LDA on r2SCAN+rVV10 geometries gives a free-standing (112) film of 4 cation layers cut from tetragonal (P42/nmc) HfO2 (indexed on a 3.6 × 3.6 × 5.2 Å cell, bare) (remark: not checked against measurements; the film left that phase as it relaxed, and what it became depends on the search) an excess energy per surface area (mean of both faces, relative to the crystal) of 1.591 J/m², an energy relative to the bulk monoclinic (P21/c) phase of 1017.3 meV per cation and a magnitude of the difference between its faces' vacuum levels of 0.00 eV.
r2SCAN+rVV10 gives Cl-covered InP(110) at a coverage of 16.3 Cl atoms/nm², starting from the clean surface (1.47 nm² supercell) (remark: a rebuilt layer, which a real surface needn't reach; this method missed its lab check on level shifts) a shift of the vacuum level from the unmodified surface (against the potential deep in the slab) of 1.47 eV.
B2GP-PLYP-D3(BJ)//ωB97X-D3(BJ) predicts that e + NbF5(C2H4) → F + NbF4(C2H4)+ + 2e (dissociative ionization, gas phase) (remark: not checked against measurements) has a thermochemical threshold energy at 0 K of 12.81 eV.
r2SCAN ΔSCF gives an O atom (neighbours Ga at 1.83 Å (which has 4 O), In at 2.14 Å (4 O), In at 2.17 Å (6 O); 2.18 Å from the defect) at an O vacancy (charge +2; the missing O was bonded to 1 In and 2 Ga; nearest metals Ga at 2.3 Å, Ga at 2.3 Å, Ga at 2.6 Å, Ga at 2.8 Å and In at 3.1 Å) in amorphous In-Ga-O with In:Ga = 1:1 (remark: not checked against measurements; a learned potential made the glass; without the cell's charged background, about 0.2 eV higher per unit of positive charge) a core-level O 1s binding-energy shift (relative to its element's mean in the defect-free film) of 0.48 eV.
r2SCAN on r2SCAN+rVV10 geometries gives one HF molecule in densified a-SiO2 (most stable site in a single supercell, center 2.82 Å from the nearest unperturbed host atom, shortest guest–host distance d(H–O) = 1.80 Å) (remark: not checked against measurements; the glass is a bond-switching model) a solution energy (from the free gas, negative if bound) of -0.37 eV.
r2SCAN+rVV10 on rev-vdW-DF2 geometries gives an ordered monolayer of the phosphonic acid C12H24F3O3P (R-PO(OH)2 → RPO3H* + H*, R = 12,12,12-trifluorododecyl, H* on a surface anion) on bare (001)-oriented monoclinic WO3 surface (1-molecule cell, 1.84 molecules/nm²) (remark: not checked against measurements; protons moved, so the layer isn't quite the equation's product) a reaction energy per molecule (from the uncoated surface and the gas, negative if favourable) of -3.01 eV.
rev-vdW-DF2 gives solid Cu(S2CNMe2)2 (molecular crystal, space group C2/c, Z = 4 in the primitive cell) (remark: this method missed its lab check on differences between like compounds) a change in zero-point energy on sublimation of -3.7 kJ/mol.
r2SCAN predicts that lanthanum-doped wurtzite AlN (16.7% of cation sites) with dopants filling consecutive basal planes in turn (Al40La8N48 supercell, cell relaxed to zero stress, no domain walls) (remark: the same calculation in r2SCAN+rVV10 missed its lab check) has a piezoelectric constant d33,f of a clamped film (along c) of 4.39 pm/V.
scalar-relativistic r2SCAN predicts that the rubidium–gold neutral-atom pair in isolation (lowest-energy state found, with respect to the isolated atoms) (remark: not checked against measurements) has an interaction energy (0.8 Å apart) of 646.8 eV, an interaction energy (0.9 Å apart) of 396.2 eV, an interaction energy (1 Å apart) of 245.9 eV, an interaction energy (1.1 Å apart) of 155.3 eV, an interaction energy (1.2 Å apart) of 99.63 eV and an interaction energy (1.3 Å apart) of 64.54 eV.
HSE06 predicts that chromium incorporated on the indium sublattice in bixbyite indium(III) oxide (space group Ia-3) (charge 0, spin 3/2, on the In site with 6 O at a mean 2.18 Å, about S6 symmetry, nucleus: O with 4 In at 2.13 to 2.22 Å, 4.09 Å from the atom with the most spin, mean of 6 alike) has an isotropic ¹⁷O hyperfine coupling a of -0.84 MHz, an axial ¹⁷O hyperfine coupling b (A∥ = a + 2b) of -0.20 MHz, a quadrupole coupling eQVzz/h of ¹⁷O of 1.38 MHz, a field-gradient asymmetry η of 0.71, a net spin on the atom (in its Voronoi cell) of 0.003 electrons and a net p spin on the atom (in its PAW sphere) of 0.002 electrons.
r2SCAN ΔSCF on r2SCAN+rVV10 geometries predicts that a C atom (bonded to 2 C and O) of intact adsorbed hexafluoroacetylacetone (enol) on bare Si0.5Ge0.5(100), with buckled dimers (p(2×2)) (coverage 0.82 per nm²) (remark: its lab check passed, but had no case like this; one random arrangement of the alloy; less sure, as electrons probably drifted into a level that the hole pulls down) has a core-level C 1s binding energy (from the vacuum level of the adsorbate-free surface, calibrated to one measured line) of 291.50 eV.
B2GP-PLYP-D3(BJ)//ωB97X-D3(BJ) gives the gas-phase dissociative electron attachment e⁻ + GaMe2(OEt) → GaMe2⁻ + OEt (remark: not checked against measurements; a structure keeps a stray imaginary mode) a thermochemical threshold energy at 0 K of 3.19 eV.